| Compound | Case | Functional | Remark | Result |
|---|---|---|---|---|
| insertion reaction TiCl4 + SiF2 → Ti(SiClF2)Cl3 in the gas phase | - | PW6B95-D3(BJ)//ωB97X-D3(BJ) | the same calculation in ωB97M-V missed its lab check on transition metals' reaction enthalpies | reaction enthalpy at 298 K -65.8 kJ/mol |
| gas-phase reaction Pt(Me-amd)2 + H2O → Pt(OH)(Me-amd) + HMe-amd | Me-amd: N,N'-dimethylacetamidinato | PBE0-D3(BJ) | not checked against measurements | reaction enthalpy at 298 K 151.4 kJ/mol; reaction entropy at 298 K and 1 bar 44 J/(mol K) |
| the gas-phase reaction Cu(acac)2 → Cu(acac) + acac | acac: acetylacetonate | PBE0-D3(BJ) | not checked against measurements | reaction enthalpy at 298 K 305.1 kJ/mol; reaction entropy at 298 K and 1 bar 205 J/(mol K) |
| gas-phase reaction PI3 + NH3 → PI2(NH2) + HI | - | PBE0-D3(BJ) | not checked against measurements | reaction enthalpy at 298 K 21.3 kJ/mol; reaction entropy at 298 K and 1 bar 11 J/(mol K) |
| gas-phase protolysis Ir(acac)(CO)2 + HI → IrI(CO)2 + Hacac | Hacac: acetylacetone (enol), acac: acetylacetonate | r2SCAN-D4//ωB97X-D3(BJ) | the same calculation in ωB97M-V missed its lab check on transition metals' reaction enthalpies | reaction enthalpy at 298 K 63.2 kJ/mol |
| gas-phase reaction HfF3 → HfF2 + F | - | PBE0-D3(BJ) | not checked against measurements | reaction enthalpy at 298 K 649.1 kJ/mol; reaction entropy at 298 K and 1 bar 128 J/(mol K) |
| the gas-phase ligand exchange MoF5 + Si2H6 → MoHF4 + SiH3SiH2F | - | PW6B95-D3(BJ)//ωB97X-D3(BJ) | not checked against measurements | reaction enthalpy at 298 K -27.4 kJ/mol |
| gas-phase reaction SnBr4 + H2O → SnBr3(OH) + HBr | - | PBE0-D3(BJ) | not checked against measurements | reaction enthalpy at 298 K 77.9 kJ/mol; reaction entropy at 298 K and 1 bar 33 J/(mol K) |
| gas-phase reaction Al(dmap)I2 → Al(CH3N(CH2)CH2CH(CH3)O)I + HI | dmap: 1-dimethylamino-2-propoxide | PBE0-D3(BJ) | not checked against measurements | reaction enthalpy at 298 K 281.1 kJ/mol; reaction entropy at 298 K and 1 bar 150 J/(mol K) |
| abstraction RhF6(g) + H(g) → RhF5(g) + HF(g) | - | r2SCAN-D4//ωB97X-D3(BJ) | the same calculation in ωB97M-V missed its lab check on transition metals' reaction enthalpies | reaction enthalpy at 298 K -288.3 kJ/mol |
| the gas-phase reaction MoOF4 + SiH(NH2)3 → MoH(O)F3 + SiF(NH2)3 | second reactant: a molecular model of a hydride on nitride; surface modeled: silicon nitride | PW6B95-D3(BJ)//ωB97X-D3(BJ) | not checked against measurements | reaction enthalpy at 298 K -55.6 kJ/mol |
| gas-phase reaction CH2CHC(O)CHCHCCH → CHCCHCHCO + CH2CH | - | r2SCAN-D4//PBE0-D3(BJ) | not checked against measurements | reaction enthalpy at 298 K 326.7 kJ/mol |
| gas-phase reaction Ga(NEtMe) → Ga(NHMe) + C2H4 | - | r2SCAN-D4//PBE0-D3(BJ) | not checked against measurements | reaction enthalpy at 298 K 89.5 kJ/mol |
| the gas-phase reaction Ru(C2H5)Cp(CO)2 → Ru(C2H5)(CO)2 + Cp | - | optB88-vdW//PBE0-D3(BJ) | not checked against measurements | reaction enthalpy at 298 K 367.1 kJ/mol |
| gas-phase reaction NiI2 → NiI + I | - | RPBE//PBE0-D3(BJ) | not checked against measurements; spin-orbit coupling is treated only roughly | reaction enthalpy at 298 K 243.6 kJ/mol |
| the gas-phase abstraction Ru(EtCp)2 + CH3 → Ru(cyclo[C(CH2CH2)CHCHCHCH])(EtCp) + CH4 | - | ωB97M-V//ωB97X-D3(BJ) | this method missed its lab check on transition metals' reaction enthalpies | reaction enthalpy at 298 K -17.5 kJ/mol; Gibbs energy of reaction at 100 °C and 1 bar -18.4 kJ/mol; Gibbs energy of reaction at 200 °C and 1 bar -18.9 kJ/mol; Gibbs energy of reaction at 300 °C and 1 bar -19.4 kJ/mol; Gibbs energy of reaction at 400 °C and 1 bar -19.9 kJ/mol |
| the gas-phase reaction NH3 → NH2 + H | - | PBE0-D3(BJ) | not checked against measurements | reaction enthalpy at 298 K 435.4 kJ/mol; reaction entropy at 298 K and 1 bar 117 J/(mol K) |
| gas-phase reaction SiH3(OiPr) → SiH2 + iPrOH | - | r2SCAN-D4//PBE0-D3(BJ) | not checked against measurements | reaction enthalpy at 298 K 330.8 kJ/mol |
| gas-phase reaction TiMe4 + H2O → TiMe3(OH) + CH4 | - | ωB97M(2)//PBE0-D3(BJ) | not checked against measurements | reaction enthalpy at 298 K -184.3 kJ/mol |
| the gas-phase ligand exchange CuCl + Al(N(CH3)2)3 → Cu(N(CH3)2) + Al(N(CH3)2)2Cl | - | PBE0-D3(BJ)//ωB97X-D3(BJ) | not checked against measurements | reaction enthalpy at 298 K 62.4 kJ/mol |
| gas-phase reaction RhO2 → RhO + O | - | ωB97M-V//PBE0-D3(BJ) | not checked against measurements | reaction enthalpy at 298 K 363.4 kJ/mol |
| gas-phase oxidative addition of SiH2Cl2 to CuI to form CuH(SiHCl2)I | - | ωB97M-V//ωB97X-D3(BJ) | this method missed its lab check on transition metals' reaction enthalpies; a species has a lower, rearranged form; a species is a high-lying triplet, not what would really form | reaction enthalpy at 298 K 208.8 kJ/mol; Gibbs energy of reaction at 100 °C and 1 bar 251.2 kJ/mol; Gibbs energy of reaction at 200 °C and 1 bar 263.5 kJ/mol; Gibbs energy of reaction at 300 °C and 1 bar 275.7 kJ/mol; Gibbs energy of reaction at 400 °C and 1 bar 287.7 kJ/mol |
| gas-phase reaction SeBr2 + NH3 → SeBr(NH2) + HBr | - | r2SCAN-D4//PBE0-D3(BJ) | not checked against measurements | reaction enthalpy at 298 K 27.6 kJ/mol |
| the gas-phase reaction Co(CH2CHCH2)(CO)3 → Co(CO)3 + CH2CHCH2 | - | ωB97M(2)//PBE0-D3(BJ) | not checked against measurements; far from the other functionals | reaction enthalpy at 298 K 382.3 kJ/mol |